Computed values

- ordered Sn0.5Ge0.5S0.5Se0.5 in No. 160: PBEsol (remark: without LO-TO splitting) highest optical phonon frequency at Γ 205 cm^-1